DFT results

Q: What does DFT-PBEsol give for tetragonal ordered CaS<sub>0.5</sub>Te<sub>0.5</sub> in No. 123?
A: The lowest optical phonon at the zone centre (negative if imaginary) is 67.12 cm⁻¹.